First-principles data

## SnNi2Sc2 (P4/mbm, No. 127), (100) slab, 10.7 Å film
PW91 results
work function: 2.7 eV

## bcc Fe (Im-3m), (110) surface, 9.8 Å film
DFT (r2SCAN) results
work function: 5.0 eV
measured: work function 5.05 eV (bcc, single crystal, (110) face)

## Bi, (11-20) film, about 12 Å thick, with Sn for the outermost Bi
hybrid DFT (HSE06) results
remark: doubtful: this k-mesh is coarse for a metal
work function: 4.0 eV

## fluorite-type LaH2 (Fm-3m, No. 225), (110) slab, 9.9 Å film
DFT (PBEsol) results
work function: 1.9 eV